DFT results

crystal  space group  functional  result
GaSr  Cmcm, orthorhombic  DFT-r2SCAN  unscreened plasma energy of the conduction electrons 2.96 eV; smallest principal Drude plasma energy ħω_p 2.28 eV; lowest plasmon excitation energy 10.64 eV; fraction of incident sunlight absorbed by an opaque specimen 53 %; light transmittance τv of a 10 nm layer 38 %; width of the hyperbolic region 0.00 eV
Rb4P3  Cmcm, orthorhombic  r2SCAN+rVV10  Bader partial charge averaged over Rb sites 0.73 e; Bader partial charge averaged over P sites -0.97 e
Y4CS3  Cmmm, orthorhombic  DFT-r2SCAN  E_f -1.94 eV per atom
SrLaAuS3  P21/m  r2SCAN+rVV10  size of the La NMR quadrupolar coupling CQ 19.1 MHz; frequency of the uppermost La NQR line 4.07 MHz